Calculated properties

bcc tungsten(110)/copper aluminum disulfide (101) interface by r2SCAN+rVV10 -> shortest interatomic distance across the interface 2.40 angstrom, interfacial dipole 0.463 eV
I-43d Bi4Ge3O12(100) on I4/m XeIF7(110), fit 2 by r2SCAN+rVV10 -> ideal work of separation (W_sep) 0.496 J m⁻², shortest interatomic distance across the interface 1.72 angstrom, interfacial dipole 0.813 eV
nickel monoaluminide (110)/tellurium trioxide (12-32) interface by r2SCAN+rVV10 -> shortest interatomic distance across the interface 1.77 angstrom, interfacial dipole -1.61 eV
Im-3m W(111) on Fm-3m Au(111) by r2SCAN+rVV10 -> ideal work of separation (W_sep) 3.49 J m⁻², shortest interatomic distance across the interface 2.64 angstrom, ΔΦ (W relative to Au) -0.981 eV
CoGa(110)/CdZnTe2(100) [zincblende (110)] interface by r2SCAN+rVV10 with HSE06 band edges (remark: this method failed a lab check: a barrier's change between two metals on one substrate) -> electron injection barrier 0.602 eV, hole injection barrier 0.928 eV
tin monoxide (001)/boron suboxide (01-12) interface by r2SCAN+rVV10 -> ideal work of separation (W_sep) 2.14 J m⁻², shortest interatomic distance across the interface 2.18 angstrom, interfacial dipole -1.02 eV
copper gallium sulfide (110) with a silicon carbide (110) (F-43m) overlayer by r2SCAN+rVV10 with HSE06 band edges -> valence-band offset (SiC minus CuGaS2) -0.366 eV, conduction-band offset (SiC minus CuGaS2) -0.326 eV
titanium dioxide (110) (P42/mnm) with a boron phosphate (100) overlayer by r2SCAN+rVV10 with HSE06 band edges -> valence-band offset (BPO4 minus TiO2) -1.16 eV, conduction-band offset (BPO4 minus TiO2) 5.11 eV
wurtzite AlN [P63mc] by DFT-HSE06 -> n-type Fermi surface complexity factor Nv*K* from HSE06 1, smallest principal electron effective mass (HSE06) 0.30 m_0, effective mass m* of electrons along the axis of largest mass from the HSE06 hybrid functional 0.32 m_0, min[E_CB2(k) − E_CB1(k)] for k near the CBM (HSE06) 2.51 eV, assured Fermi surface complexity factor for electrons from HSE06 1, assured electron DOS mass mde calculated with the HSE06 hybrid functional 0.31 m_0
monolayer PtSe2 on Ti(10-11) by r2SCAN+rVV10 (remark: the sheet didn't stay whole) -> unrelaxed work of separation W_sep 5.70 J m⁻², height of the monolayer above the substrate surface 1.47 angstrom, WF of the contact 4.24 eV, vacuum level shift on adding the 2D layer 0.904 eV
hexagonal cobalt(0001)/yttrium oxyfluoride (0001) interface by r2SCAN+rVV10 -> shortest interatomic distance across the interface 2.31 angstrom, interfacial dipole 1.06 eV
indium(110)/scandium arsenide (100) interface, coincidence cell 2 by r2SCAN+rVV10 -> ideal work of separation (W_sep) 0.888 J m⁻², shortest interatomic distance across the interface 2.82 angstrom, ΔΦ (In relative to ScAs) -0.296 eV
silver aluminum telluride (101) with a hafnium disulfide (0001) overlayer by r2SCAN+rVV10 with HSE06 band edges -> valence-band offset (HfS2 minus AgAlTe2) -1.22 eV, conduction-band offset (HfS2 minus AgAlTe2) -1.34 eV
indium arsenide (100) with a Ba4Sb2O(001) overlayer by r2SCAN+rVV10 with HSE06 band edges -> valence-band offset (Ba4Sb2O minus InAs) 0.123 eV, conduction-band offset (Ba4Sb2O minus InAs) 0.789 eV
lanthanum tantalate (100)/tin dioxide (100) interface by r2SCAN+rVV10 -> ideal work of separation (W_sep) 0.917 J m⁻², shortest interatomic distance across the interface 2.27 angstrom, interfacial dipole -2.03 eV
CaMg5Bi4 [P-3m1] by DFT-r2SCAN -> E_form -0.51 eV per atom